## Ca2La4Hf2ON (I4/mmm)
PET-OMat-S (machine-learned potential) results
elastic stiffness constant C44: 39.50 GPa
Hill-averaged Poisson ratio: 0.259
longitudinal sound velocity vl (polycrystalline): 3.861 km s⁻¹
vt (polycrystal): 2.202 km s⁻¹
θD from elastic constants: 247.9 K

## Zr3S2Se4 (R3)
PET-OMat-S+D3(BJ) (machine-learned potential) results
elastic stiffness constant C44: 16.14 GPa
Hill-averaged Poisson ratio: 0.221

## InAl4PAs4 (R3m)
PET-OMat-S+D3(BJ) (machine-learned potential) results
elastic stiffness constant C44: 31.62 GPa
Hill-averaged Poisson ratio: 0.281
empirical-model Hv: 5.502 GPa
longitudinal sound velocity vl (polycrystalline): 5.502 km s⁻¹
vt (polycrystal): 3.038 km s⁻¹
θD from elastic constants: 353.0 K

## Sr2BiNbO6 (R-3)
MACE-MPA-0 (machine-learned potential) results
elastic stiffness constant C44: 36.00 GPa
Hill-averaged Poisson ratio: 0.339
longitudinal sound velocity vl (polycrystalline): 5.373 km s⁻¹
vt (polycrystal): 2.653 km s⁻¹
θD from elastic constants: 356.3 K

## Ru2GeO (R3m)
MACE-MPA-0 (machine-learned potential) results
remark: doubtful: the cell is unstable against strain in DFT
elastic stiffness constant C44: 15.22 GPa
Hill-averaged Poisson ratio: 0.417
longitudinal sound velocity vl (polycrystalline): 5.129 km s⁻¹
vt (polycrystal): 1.937 km s⁻¹
θD from elastic constants: 285.0 K

## AgTlSiSe4 (I-4)
PET-MAD-S 1.6 (machine-learned potential) results
elastic stiffness constant C44: 21.66 GPa
Hill-averaged Poisson ratio: 0.281
longitudinal sound velocity vl (polycrystalline): 3.010 km s⁻¹
vt (polycrystal): 1.661 km s⁻¹
θD from elastic constants: 185.2 K

## Hf2AlB6 (P6/mmm)
MACE-MPA-0 (machine-learned potential) results
elastic stiffness constant C44: 137.3 GPa
Hill-averaged Poisson ratio: 0.198
longitudinal sound velocity vl (polycrystalline): 6.492 km s⁻¹
vt (polycrystal): 3.984 km s⁻¹
θD from elastic constants: 618.1 K

## LiSr2AsO (P4/mmm)
SevenNet-l3i5+D3(BJ) (machine-learned potential) results
elastic stiffness constant C44: 35.69 GPa
Hill-averaged Poisson ratio: 0.235
longitudinal sound velocity vl (polycrystalline): 4.678 km s⁻¹
vt (polycrystal): 2.752 km s⁻¹
θD from elastic constants: 330.6 K